FeSbSe [P21/c], (100) surface, 11.3 Å film | PET-OMat-S (machine-learned potential) | specific surface energy 0.86 J/m^2
Ti2InN [R3m], (11-20) surface, 7.6 Å film | HISS | calculated Eg 0.00 eV; vs experimental value: bulk Ti2InN (Cr2AlC type, P63/mmc): band gap 0 eV (a metal, no gap)
Co1 Cu1 Ti2 (110) [#225], t_film = 6.3 Å | DFT (PBEsol) | specific surface energy 1.92 J/m^2
B2 ScPt (110), t_film = 9.2 Å | HSE06 hybrid DFT | calculated Eg 0.00 eV; vs experimental value: bulk ScPt (CsCl type, Pm-3m): band gap 0 eV (a metal, no gap)